{"formula": "NaY11Zr3TcO24", "sg": "P1", "xc": "r2SCAN meta-GGA", "formation energy with respect to competing phases [meV/atom]": 103, "cohesive energy [eV per atom]": 7.00}